With r2SCAN, we obtain for FeIr2Zn2 (#139) a heat of formation of -0.23 eV atom⁻¹.
Calculations on AlCuGe2P4 (#7) with r2SCAN yield a heat of formation of -0.28 eV atom⁻¹.
With r2SCAN, we obtain for Ni11Ta2TeTi2 (#119) a heat of formation of -0.38 eV atom⁻¹.
Calculations on Cd2Cu4MnTi6 (#139) with r2SCAN yield a heat of formation of -0.10 eV atom⁻¹.
Calculations on La3NSn (#166) with r2SCAN yield a heat of formation of -1.12 eV atom⁻¹.
With r2SCAN, we obtain for C6Hf5Nb (#164) a heat of formation of -1.02 eV atom⁻¹.
Calculations on Ba16Hf15O48Te (#160) with r2SCAN yield a heat of formation of -3.54 eV atom⁻¹.
With HSE06+D3, we obtain for Ag2Cl6Hf (#148) a heat of formation of -1.42 eV atom⁻¹.